First-principles data

Y3Lu2AlO9 (P31m, #157) by MACE-MPA-0 (machine-learned potential) (remark: doubtful: the cell and its end members may not have kept one structure) -> E_mix (ref. YLuO3 and YAlO3, both P3m1) -57.01 meV atom⁻¹